## C36H34N2 [P-1]
r²SCAN+rVV10 results
EFG Vzz (N): -8.08 ×10²¹ V/m²
ηQ(N): 0.03
magnitude of e²qQ/h at the N site: 3.99 MHz
highest zero-field quadrupole resonance frequency of the N nuclei: 3.03 MHz

## Li8NbO6 [#2]
r2SCAN meta-GGA results
EFG Vzz (Nb): 5.27 ×10²¹ V/m²
ηQ(Nb): 0.78
magnitude of e²qQ/h at the Nb site: 40.8 MHz
highest zero-field quadrupole resonance frequency of the Nb nuclei: 6.45 MHz

## Rb4BaPu3O12 [#148]
r²SCAN+U results
EFG Vzz (Ba): -1.14 ×10²¹ V/m²
ηQ(Ba): 0.00
magnitude of e²qQ/h at the Ba site: 6.50 MHz
highest zero-field quadrupole resonance frequency of the Ba nuclei: 3.25 MHz

## Na3Cr3VSe8 [#166]
r2SCAN meta-GGA results
EFG Vzz (Na): -0.35 ×10²¹ V/m²
ηQ(Na): 0.63
magnitude of e²qQ/h at the Na site: 0.887 MHz
highest zero-field quadrupole resonance frequency of the Na nuclei: 0.472 MHz
EFG Vzz (Cr): 0.29 ×10²¹ V/m²
ηQ(Cr): 0.48

## Sc6CO3N2 [#12]
r2SCAN meta-GGA results
EFG Vzz (C): 0.19 ×10²¹ V/m²
ηQ(C): 0.02
EFG Vzz (N): 0.63 ×10²¹ V/m²
ηQ(N): 0.01
magnitude of e²qQ/h at the N site: 0.310 MHz
highest zero-field quadrupole resonance frequency of the N nuclei: 0.233 MHz

## SrNiPdGa2 [#119]
r2SCAN meta-GGA results
EFG Vzz (Ga): 3.20 ×10²¹ V/m²
ηQ(Ga): 0.33
magnitude of e²qQ/h at the Ga site: 13.2 MHz
highest zero-field quadrupole resonance frequency of the Ga nuclei: 6.73 MHz

## Sn3Se3S [Cmcm]
r²SCAN+rVV10 results
EFG Vzz (S): -14.3 ×10²¹ V/m²
ηQ(S): 0.29
magnitude of e²qQ/h at the S site: 24.0 MHz
highest zero-field quadrupole resonance frequency of the S nuclei: 12.1 MHz

## FrGaCr2O8 [#147]
r²SCAN+U results
EFG Vzz (Fr): 6.12 ×10²¹ V/m²
ηQ(Fr): 0.00
EFG Vzz (Ga): -0.116 ×10²¹ V/m²
ηQ(Ga): 0.00
magnitude of e²qQ/h at the Ga site: 0.478 MHz
highest zero-field quadrupole resonance frequency of the Ga nuclei: 0.239 MHz

## monoclinic RbH2PO4 [#14]
r2SCAN meta-GGA results
EFG Vzz (Rb): -1.51 ×10²¹ V/m²
ηQ(Rb): 0.17
magnitude of e²qQ/h at the Rb site: 4.87 MHz
highest zero-field quadrupole resonance frequency of the Rb nuclei: 2.45 MHz
EFG Vzz (P): -2.37 ×10²¹ V/m²
ηQ(P): 0.91

## AgTiTeO6 [C2/c]
r2SCAN meta-GGA results
EFG Vzz (Ag): -10.9 ×10²¹ V/m²
ηQ(Ag): 0.31
EFG Vzz (Ti): -5.42 ×10²¹ V/m²
ηQ(Ti): 0.85
magnitude of e²qQ/h at the Ti site: 32.4 MHz
highest zero-field quadrupole resonance frequency of the Ti nuclei: 6.41 MHz

## KTlCd2Cl6 [#15]
r²SCAN+rVV10 results
EFG Vzz (K): 0.64 ×10²¹ V/m²
ηQ(K): 0.42
magnitude of e²qQ/h at the K site: 0.933 MHz
highest zero-field quadrupole resonance frequency of the K nuclei: 0.480 MHz
EFG Vzz (Tl): -4.79 ×10²¹ V/m²
ηQ(Tl): 0.31

## RhTeS [#14]
r2SCAN meta-GGA results
EFG Vzz (Rh): 4.54 ×10²¹ V/m²
ηQ(Rh): 0.54
EFG Vzz (Te): 27.6 ×10²¹ V/m²
ηQ(Te): 0.61
EFG Vzz (S): 5.43 ×10²¹ V/m²
ηQ(S): 0.53